{"formula": "rhombohedral RbReCl6", "sg": "#148", "case": "(10-10) plane strained biaxially by -0.5%", "xc": "SevenNet-0 (machine-learned potential)", "strain energy [meV per atom]": 0.063, "average in-plane normal stress (+ tensile, − compressive) [GPa]": -0.065}